## rhombohedral AlVO3 [R3c, No. 161], (10-14) facet
DFT (r2SCAN) results
remark: may be polar
surface energy: 1.69 J/m2

## zinc blende ZnSe [F-43m, No. 216]
r2SCAN+rVV10 results
density-of-states mass of the electrons: 0.13 mₑ
density-of-states mass of the holes: 1.94 mₑ
electrons' least distance to the next band, among the states near their edge: 4.27 eV
electron mass in the lightest direction: 0.13 mₑ
electron mass in the heaviest direction: 0.13 mₑ
distance from the electrons' edge to the other spin's: 0.00 eV
lab value: electron mass 0.141 m_e (cyclotron mass at 117 meV photon energy, cyclotron resonance)

## monoclinic Ni2PtSi4 [C2/m, No. 12]
DFT (r2SCAN) results
mean energy of a set of vacancies: 1.50 eV

## NpPd5Al2 [I4/mmm]
DFT (r2SCAN) results
surface energy of the lowest termination of the easiest face: 1.30 J/m²
work function of the lowest termination of the easiest face: 3.24 eV